{"compound": "K2RuNbO6", "space_group": "P4/mmm", "method": "DFT-r2SCAN", "formation energy from the elements [eV atom⁻¹]": -2.07}
{"compound": "Os4Pt5Pb", "space_group": "Cmmm", "method": "DFT-PBE", "formation energy from the elements [eV atom⁻¹]": 0.05}